{"formula": "the reaction Pt(CH3)2(CO)2* → Pt(CH2)(CH3)(CO)2* + H* on Si-terminated PtSi(011) (axes b < a < c) precovered with 17.7 Pt per nm²", "case": "1.58 nm² cell", "xc": "optB88-vdW//rev-vdW-DF2", "remark": "the same calculation in rev-vdW-DF2 missed its lab check on clean surfaces' barriers; an adsorbed state may be short-lived; it may split as it lands; the surface itself rearranges; only an estimate, as no saddle converged", "activation barrier from the adsorbed reactant [eV]": 0.68}
{"formula": "amorphous InGaZnO4 surface at a coverage of 6.9 OH per nm²", "case": "Zr atom (in C7H11NZr; bonded to N and 5 C, and to 3 O of the surface) of the adsorbed product of the step O-H* + O-Zr(C5H5)(NMe2)2* → (O)2Zr(C5H5)(NMe2)* + HNMe2 (earlier: ZrCp(NMe2)3 binds at O-H and loses NMe2 as HNMe2), coverage 0.86 per nm²", "xc": "PBEsol ΔSCF on r²SCAN+rVV10 geometries", "remark": "not checked against measurements; one small patch, and a learned potential made the glass; the surface is metastable, as it has a lower form; the product may have lower forms; less sure for a transition metal in a compound", "core-level Zr 3d5/2 binding-energy shift (relative to Zr bonded to 3 N and 5 C in gaseous ZrCp(NMe2)3) [eV]": 0.71}
{"formula": "a-InGaO (In:Ga = 3:1)", "case": "Ga atom (bonded to 5 O; 3.61 Å from the defect) at an O vacancy (charge 0; the missing O was bonded to 3 In; nearest metals In at 1.6 Å, In at 2.2 Å, In at 2.6 Å, In at 2.8 Å and Ga at 3.0 Å)", "xc": "r2SCAN", "remark": "such values missed their lab check; a learned potential made the glass", "quadrupole coupling C_Q of ⁷¹Ga [MHz]": 22.5, "field-gradient asymmetry η": 0.78}
{"formula": "CH2C(CH2)NH adsorbed on Al/Cu-terminated η2-CuAl(001) (axes b < c < a)", "xc": "rev-vdW-DF2", "net Bader charge on the adsorbate [e]": -1.53, "work function change on adsorption (one adsorbate per 1.23 nm²) [eV]": -0.11, "highest harmonic wavenumber of the adsorbate [cm-1]": 3324}
{"formula": "amorphous multicomponent oxide with In, Ga and Zn cations in a mole ratio of 5:1:3", "case": "O atom (bonded to 3 In and 1 Zn; 3.40 Å from the defect) at an O vacancy (charge +2; the missing O was bonded to 2 In and 2 Zn; nearest metals Zn at 1.8 Å, Zn at 2.0 Å, In at 2.4 Å, In at 2.4 Å and Ga at 3.1 Å)", "xc": "r2SCAN", "remark": "not checked against measurements; a learned potential made the glass; includes a lasting rearrangement of the glass; without the cell's charged background, about 0.2 eV higher per unit of positive charge; with the core hole its sign may differ", "initial-state O 1s binding-energy shift (relative to its element's mean in the defect-free film) [eV]": -0.04, "initial-state O 1s binding-energy shift (relative to the same atom without the defect) [eV]": 0.04}
{"formula": "Ni at the coincidence boundary between Cu (111) and 3C-SiC (-1-1-1) terminated by C", "case": "substituting on the most compressed Cu site, one solute atom per 0.72 nm², matched at 13:9 surface cells, rotated by 13.9°, SiC strained by -1.4% and -1.4%", "xc": "r2SCAN", "remark": "not checked against measurements; an idealized interface, with no sites tried inside the SiC", "segregation energy from a substitutional site in bulk Cu (negative if bound) [eV]": -0.01}
{"formula": "a-InGaO (In:Ga = 1:5)", "case": "Ga atom (bonded to 4 O; 3.87 Å from the defect) at interstitial H (charge -1; as H on metal; nearest metals Ga at 1.6 Å, Ga at 1.9 Å, Ga at 2.6 Å, Ga at 2.9 Å and Ga at 3.0 Å)", "xc": "r2SCAN", "remark": "such values missed their lab check; a learned potential made the glass; usually not the lowest form at this charge", "quadrupole coupling C_Q of ⁷¹Ga [MHz]": -11.0, "field-gradient asymmetry η": 0.87}
{"formula": "Si", "case": "chromium-gold pair (Cr_i–Au_Si), charge +1, spin 1, about C3v symmetry, nucleus: Si with 3 Si at 2.33 Å and 1 Au at 2.36 Å, 4.95 Å from the atom with the most spin", "xc": "PBEsol on HSE06 geometries", "remark": "may be spin-contaminated", "net spin on the atom (in its Voronoi cell) [electrons]": -0.101}
{"formula": "hexagonal La2O3", "case": "hafnium-hafnium pair (Hf_La–Hf_La), charge +1, spin 1/2, about C1 symmetry, nucleus: La with 7 O at 2.40 to 2.85 Å, 5.08 Å from the atom with the most spin", "xc": "HSE06", "remark": "this charge is never the stable one; the isotropic part lacks core polarization", "isotropic ¹³⁹La hyperfine coupling a [MHz]": -11.9, "axial ¹³⁹La hyperfine coupling b (A∥ = a + 2b) [MHz]": 3.01}
{"formula": "bare InN(0001)-2×2 surface with In adatoms", "case": "reaction CH4(g) → CH3* + H* (dissociative adsorption; CH3 goes to the In rest atom and H to the In adatom) at an adatom and the nearest rest atom (bare In and bare In), 1.30 nm² cell", "xc": "rev-vdW-DF2//r²SCAN+rVV10", "remark": "r2SCAN+rVV10 missed its lab check on barriers; its electronic state is in doubt; the path was followed in a higher electronic state", "transition-state energy (relative to the separated reactants) [eV]": 1.50, "reverse barrier [eV]": 1.66}
{"formula": "C on N's site with added H near the interface of Si3N4 on the polar faces of GaN", "case": "3.9 Å into the GaN from interface 1, the Ga face, (0001), of GaN against Si3N4", "xc": "r2SCAN", "remark": "one site in one model; not checked against measurements", "binding energy (positive if bound) relative to a free H atom (charge 0 before and after) [eV]": 3.21, "binding energy (positive if bound) relative to a free H atom (Fermi level at the VBM of GaN) [eV]": 3.21, "binding energy (positive if bound) relative to a free H atom (Fermi level at mid-gap of GaN) [eV]": 2.53, "binding energy (positive if bound) relative to a free H atom (Fermi level at the CBM of GaN) [eV]": 1.35}
{"formula": "a-GaZnO (Ga:Zn = 5:1)", "case": "Ga atom (bonded to 4 O at 1.81 to 1.85 Å), defect-free, quenched sample 5", "xc": "HSE06 on r²SCAN geometries", "remark": "such values missed their lab check; a learned potential made the glass", "quadrupole coupling C_Q of ⁷¹Ga [MHz]": 13.8}
{"formula": "Al2O3 on GaAs(001) with As termination", "case": "added Cl atom (bonded to 1 Al at 2.32 Å; 0.2 Å into the GaAs from the interface) at an As dangling bond (backed by two Ga) with added Cl (charge 0; 0.5 Å into the GaAs from the interface) in a stack", "xc": "HSE06", "remark": "one small model of the interface; the passivant doesn't stay bonded at the defect; the defect has rebonded away from its first site", "intrinsic-atomic-orbital (IAO) charge of Cl (ground state) [e]": -0.33}
{"formula": "Ge(110) covered with hydrogen except at the reacting site", "case": "band of the symmetric B-H stretch of BH2 bonded to two Ge (one mode per cell) at the reacting site after the step B2H6(g) → BH3* + BH3(g) (at two bonded surface atoms (bare Ge and bare Ge)), 1.4 nm² cell", "xc": "PBEsol", "remark": "not checked against measurements; the product may have lower forms", "infrared intensity (per cell, field normal to the surface) [km/mol]": 12}
{"formula": "polar o-phase (Pca21) Hf0.5Zr0.5O2 (001) film with 6 layers of metal ions and vacuum on both sides", "case": "polar axis c, Hf and Zr in alternate planes, 1×2 cell, with 2 × (OH⁻ added on the positive face and H⁺ added on the negative face), doped with 1 Ta for Hf and 1 N for O per 53 Å² cell, dopants in the middle layers", "xc": "PBEsol on r²SCAN+rVV10 geometries", "remark": "not checked against measurements", "solution energy (taking up monoclinic TaON and giving off monoclinic HfO2) [eV per Ta]": 0.504}
{"formula": "clean (001) face of HfO2 in the monoclinic phase", "case": "intact adsorbed WF6, coverage 0.95 per nm²", "xc": "r²SCAN on r²SCAN+rVV10 geometries", "remark": "the surface is metastable, as it has a lower form; at best metastable, as a reacted form is lower; a bond of the surface opens", "shift of the vacuum level by the adsorbate (relative to the adsorbate-free surface) [eV]": 0.24}
{"formula": "diffusion of the Si self-interstitial along the coincidence interface of tetragonal MoSi2(110) with Ru(0001)", "case": "matched at 7:19 surface cells, rotated by 4.2°, Ru strained by 1.6% and 1.3%", "xc": "RPBE", "remark": "the same calculation in r2SCAN missed its lab check; an idealized interface; metastable, as the host can rebuild around the defect; the defect probably lies lower away from the interface", "migration barrier in the easiest direction minus the bulk's, plus the segregation energy [eV]": -2.11}
{"formula": "cyclo-C(CCH2)CHCHCHCH adsorption structure on CoSi2(110) with Co/Si surface termination", "xc": "rev-vdW-DF2", "remark": "this method missed its lab check", "adsorption energy (negative if bound) [eV]": -2.97, "formation energy (against CH4(g) and H2(g)) [eV]": 7.21}
{"formula": "low-cristobalite SiO2(101) (single-silanol coverage: 4.9 nm⁻²)", "case": "band of the O-H stretch of weakly hydrogen-bonded OH bonded to Si (2 modes per cell) at the reacting site before the step O-HfCl3* + MeNH2 → O-HfCl2(NHMe)* + HCl (earlier: HfCl4 binds at O-H and loses Cl as HCl), 1.6 nm² cell", "xc": "PBEsol", "remark": "not checked against measurements; rough, from few k-points", "infrared intensity (per cell, summed over both in-plane directions) [km/mol]": 640}
{"formula": "(0001) surface of β-Si3N4 terminated by Cl (6.0 nm⁻²) and NH (6.0 nm⁻²)", "case": "etch step (*N)SiCl3 + Cl2(g) → *NCl + SiCl4(g) (Cl2 breaking the last Si-N back bond; once the site has reacted with 2 HCl), 1.50 nm² cell", "xc": "r²SCAN+rVV10", "remark": "includes the strain of a crowded layer", "zero-point correction to the activation barrier (from the adsorbed state) [eV]": -0.02, "zero-point correction to the transition-state energy (relative to the separated reactants) [eV]": -0.01, "zero-point correction to the adsorption energy before reaction [eV]": 0.01, "zero-point correction to the reaction energy (from the separated reactants to the separated products) [eV]": 0.01}
{"formula": "elementary step N2H4* → NH2NH* + H* on CO-covered Ru(0001) with 9.8 preadsorbed CO per nm²", "case": "1.02 nm² cell", "xc": "r²SCAN+rVV10//rev-vdW-DF2", "remark": "the same calculation in rev-vdW-DF2 missed its lab check on clean surfaces' barriers; any barrier to entering the layer is left out", "energy of the transition state relative to the gas-phase reactant [eV]": -1.29}
{"formula": "cubic InAs", "sg": "F-43m", "case": "under a constant hydrostatic pressure of 8 GPa, in tension along [100], other stresses relaxed, stress and strain counted from the hydrostatic state", "xc": "RPBE", "true tensile stress (at 15% tensile strain) [GPa]": 8.79, "true tensile stress (at 17.5% tensile strain) [GPa]": 10.4}
{"formula": "HfZrO4", "sg": "Pc", "case": "vacancy-scandium pair (V_O–Sc_Hf), on the O site with 2 Hf + 1 Zr neighbours at a mean 2.11 Å, net spin 1 μB at charge -2 and 0 μB at charge -3, in a metastable form at charge -2", "xc": "HISS", "remark": "the pair isn't bound at some charges; such barriers missed their lab check, and real ones can be far lower", "classical capture barrier from the configuration-coordinate curves (electron capture at charge -2) [eV]": 0.06, "Marcus capture barrier (electron capture at charge -2) [eV]": 0.03}
{"formula": "a single Au adatom on monolayer WS2 under 1.5% of biaxial tension", "xc": "transition-state theory on r²SCAN+rVV10", "remark": "this method missed its lab check on barriers; the prefactor is assumed, and may be tenfold off", "rate per path of hopping in the easiest direction (25 °C) [s⁻¹]": 1.2e+11, "rate per path of hopping in the easiest direction (100 °C) [s⁻¹]": 3.4e+11}
{"formula": "cuprite (Cu2O)", "case": "hydrogen-vacancy pair (H_i–V_Cu), charge 0, C3v symmetry, local vibrational mode: the 5th highest of 5, mostly of atoms other than the defect's H, in a phonon gap", "xc": "r2SCAN", "remark": "its lab check passed, but had no case like this; may depend on the cell's size and k-points", "harmonic wavenumber [cm-1]": 453, "harmonic wavenumber (D in place of the defect's H) [cm-1]": 446}
{"formula": "a shorted capacitor of wurtzite Al0.86B0.14N (0001) between Mo(111) electrodes", "case": "8 cation planes thick, ordered alloy with zigzag chains of the rarer cation, bcc Mo strained to fit the film, abrupt single-domain model", "xc": "RPBE on r²SCAN+rVV10 geometries", "remark": "the same calculation in r2SCAN+rVV10 missed its lab check; includes any change in the interface's bonding", "change in the electron barrier on polarization switching (pointing away from the electrode minus toward it) [eV]": 0.72}
{"formula": "wurtzite CdS (P6₃mc) containing 1.2×10²¹ cm⁻³ of Ga on the Cd site (6.25% substitution)", "case": "periodic array of neutral dopants, at the undoped r2SCAN+rVV10 lattice, no spin-orbit coupling", "xc": "r2SCAN", "remark": "not checked against measurements", "number of free electrons per dopant": 1}
{"formula": "Ge4Se3S", "sg": "P-1", "case": "Ta on Ge's site, an ordered alloy, on the 2i site with 1 S + 2 Se neighbours at a mean 2.53 Å", "xc": "r²SCAN+rVV10 with HSE06 band edges", "remark": "spin-orbit coupling matters here, and is left out; less sure for a partly filled d or f shell", "transition level above valence band (+2/+1) [eV]": 0.37, "transition level below conduction band (+2/+1) [eV]": 1.08, "transition level above valence band (+1/0) [eV]": 0.65, "transition level below conduction band (+1/0) [eV]": 0.80, "transition level above valence band (0/-1) [eV]": 0.99, "transition level below conduction band (0/-1) [eV]": 0.47}
{"formula": "rutile (TiO2)", "case": "substitutional osmium impurity at the titanium site, charge 0, spin 1, about D2h symmetry, nucleus: O with 3 Ti at 1.90 to 1.99 Å, 5.39 Å from the atom with the most spin, mean of 4 alike", "xc": "r²SCAN on HSE06 geometries", "net spin on the atom (in its Voronoi cell) [electrons]": 0.003}
{"formula": "Ti-doped polar orthorhombic HfO2 (Pca2₁) with Ti on 6.25% of cation sites", "case": "clamped to the polar phase's (001) plane at +2% biaxial strain, in its own lowest orientation, one quasi-random Hf30Ti2O64 cell", "xc": "r²SCAN+rVV10", "remark": "not checked against measurements", "shortest edge of the pseudocubic cell [Å]": 4.950, "middle edge of the pseudocubic cell [Å]": 5.098, "longest edge of the pseudocubic cell [Å]": 5.326}
{"formula": "cubic C", "sg": "Fd-3m", "case": "silicon-boron pair (Si_C–B_C), charge 0, spin 1/2, about C3v symmetry, nucleus: C with 4 C at 1.53 to 1.55 Å, 4.2 Å from the atom with the most spin, mean of 3 alike", "xc": "HSE06", "isotropic ¹³C hyperfine coupling a [MHz]": 5.42, "axial ¹³C hyperfine coupling b (A∥ = a + 2b) [MHz]": 2.26, "net spin on the atom (in its Voronoi cell) [electrons]": 0.015, "net s spin on the atom (in its PAW sphere) [electrons]": 0.001, "net p spin on the atom (in its PAW sphere) [electrons]": 0.010}
{"formula": "fluorinated bixbyite Y2O3(111) at a bridging F coverage of 3.1 nm⁻²", "case": "C atom (in C5HF6O2; bonded to 3 F and C; C-F 1.33 to 1.35 Å, C-C 1.54 Å) of reacted hexafluoroacetylacetone (enol) (split into C5HF6O2 (on Y) and H (on O)), coverage 0.52 per nm²", "xc": "HSE06 ΔSCF on r²SCAN+rVV10 geometries", "remark": "not checked against measurements; other products may be lower; less sure, as electrons probably drifted into a level that the hole pulls down", "core-level C 1s binding-energy shift (relative to C bonded to 3 F and C in gaseous Hhfac, 1.34, 1.34, 1.34 and 1.52 Å from its heavy neighbours) [eV]": -1.59}